a mean-field microkinetic model on rev-vdW-DF2 (worse than guessing on published processes) run on thermal ALD of Cu on Cu(111) from Cu(dmap)2, then Si2H6, doses: 10 Pa for 2 s then 100 Pa for 10 s, with 5 s purges, dmap: 1-dimethylamino-2-propoxide (remark: this model missed its lab check; depends on steps whose barriers are unknown; the precursor already loosens a ligand as it lands; the model has no sink for the precursor's carbon, so any that stays limits growth; unlimited, CVD-like growth from an endless supply of gas, with solid Cu15Si4 favoured) finished: net number of Cu atoms deposited per unit area per cycle at 400 °C = 120000 atoms/nm²